harmonic transition-state theory on RPBE//rev-vdW-DF2 run on reaction Mo(cyclo[CCHCHCHCH])(Cp)* → Mo(Cp)* + cyclo[CCHCHCHCH]* on Mo/Si-terminated tetragonal MoSi2(110) (remark: the saddle has no imaginary mode on a rigid slab) finished: log10 of the backward rate constant in site⁻¹ s⁻¹ at 300 °C and unit coverages = 6.9
harmonic transition-state theory on RPBE//rev-vdW-DF2 run on SiH3SiH2SiH2_ad → SiH3SiH2_ad + SiH2_ad on NiSi(010) (Ni/Si-term., b < a < c) (remark: the barrier may be far too high, as the path may not begin at the reactant's lowest pose) finished: log10 of the backward rate constant in site⁻¹ s⁻¹ at 300 °C and unit coverages = 2.0
harmonic transition-state theory on RPBE//rev-vdW-DF2 run on SiFI3(ads) → SiI3(ads) + F(ads) on CoSi2(110) with mixed Co/Si termination (remark: the path may rise further; only an estimate, as no saddle converged; further bonds break past the saddle) finished: log10 of the backward rate constant in site⁻¹ s⁻¹ at 300 °C and unit coverages = 4.7, log10 of the reaction probability per gas-surface collision at 300 °C = -7.3
harmonic transition-state theory on optB88-vdW//rev-vdW-DF2 run on the reaction CuI* → Cu* + I* on Al-terminated θ-CuAl2(001) precovered with 15.7 Al per nm², 1.46 nm² cell (remark: the same calculation in rev-vdW-DF2 missed its lab check on clean surfaces' barriers; the surface itself rearranges; an adsorbed state may be short-lived) finished: log10 of the backward rate constant in site⁻¹ s⁻¹ at 300 °C and unit coverages = 10.5
harmonic transition-state theory on RPBE//rev-vdW-DF2 run on the reaction Al(Me-amd)(CH3)2* → Al(CH3)2* + Me-amd* on Co(0001), Me-amd: N,N'-dimethylacetamidinate finished: log10 of the backward rate constant in site⁻¹ s⁻¹ at 300 °C and unit coverages = 10.2, log10 of the reaction probability per gas-surface collision at 300 °C = -15.3
harmonic transition-state theory on optB88-vdW//rev-vdW-DF2 run on CCC(a) → C2(a) + C(a) on the nickel (111) surface (remark: the same calculation in rev-vdW-DF2 missed its lab check on barriers; the surface itself rearranges; a lower minimum than the products' lies just after the saddle) finished: log10 of the backward rate constant in site⁻¹ s⁻¹ at 300 °C and unit coverages = 3.0
harmonic transition-state theory on r²SCAN+rVV10//rev-vdW-DF2 run on surface reaction SiHCl3* → SiHCl2* + Cl* on CoSi (100), Co/Si-terminated, carrying 1.9 EtCp per nm² beforehand, lateral cell area: 1.56 nm² (remark: the same calculation in rev-vdW-DF2 missed its lab check on clean surfaces' barriers; DFT didn't follow the whole path; the slab's lower magnetic state isn't used) finished: log10 of the backward rate constant in site⁻¹ s⁻¹ at 300 °C and unit coverages = -1.6
harmonic transition-state theory on RPBE//rev-vdW-DF2 run on decomposition of adsorbed BH2OC(CF3)(CHC(CF3)(O)) to adsorbed hfac and BH2 on Rh(100), hfac: hexafluoroacetylacetonate finished: log10 of the backward rate constant in site⁻¹ s⁻¹ at 300 °C and unit coverages = 0.4, log10 of the reaction probability per gas-surface collision at 300 °C = -7.1